compound	system	functional	remark	core-level Si 2p3/2 binding energy (from the vacuum level of the adsorbate-free surface, calibrated to one measured line) [eV]	core-level Si 2p3/2 binding-energy shift (relative to the substrate's own line) [eV]
β-Si3N4 (10-10) surface without adsorbates	surface Si atom (bonded to 3 N, and to C of the adsorbate; 0.5 Å above the adsorbate-free surface's top heavy atom; one of 2 alike) beside reacted AlMe3 (split into CH3Al (on N) and 2 × CH3 (on Si)), adsorbate coverage of 0.76 per nm²	HSE06 ΔSCF on r2SCAN+rVV10 geometries	its lab check passed, but had no case like this; other products may be lower	107.58	0.14